NaNiGaF₆ in P4₂nm
functional: r2SCAN+U
largest spin moment within a sphere: 1.77 μB
best other order less best altermagnet: -0.8 meV per magnetic atom

Y₄SnBiN in Cmcm
functional: r2SCAN+rVV10
magnetic moment: 0.2 μB per atom

Cs2LiCu3F12 in R-3m
functional: r2SCAN
electrons per atom (filled shells, Cs 5p): 6.0
band centre from the valence band top (filled shells, Cs 5p): -4.73 eV
electrons per atom (filled shells, Cu 3d): 8.7
band centre from the valence band top (filled shells, Cu 3d): -3.53 eV
electrons per atom (filled shells, F 2p): 5.7
band centre from the valence band top (filled shells, F 2p): -2.23 eV

MgHfGa₆ in P4/mmm
functional: r2SCAN
width of hyperbolic range: 0.00 eV
mean interband ε2 from 800 to 2500 nm: 79

Ti₉Ni₂Ru₁₈B₈ in P4/mbm
functional: r2SCAN
volume: 12 Å³ per atom

La₂Y₂Rh₃ in I2₁3
functional: r2SCAN
formation energy: -0.8 eV per atom

FeAlF₅ in Immm
functional: r2SCAN+U
field gradient Vzz (Fe): 12.8 ×10²¹ V/m²
field gradient's asymmetry (Fe): 0.46
field gradient Vzz (Al): 0.51 ×10²¹ V/m²
field gradient's asymmetry (Al): 0.48
quadrupole coupling size (Al): 1.82 MHz
highest NQR line (Al): 0.524 MHz

Cu₂ScInO₄ in P3̄m1
functional: r2SCAN
elastic constant (C11): 206 GPa
elastic constant (C12): 77.2 GPa
elastic constant (C13): 108 GPa
elastic constant (C33): 373 GPa
elastic constant (C44): 19.6 GPa
elastic constant (C14): 0.1 GPa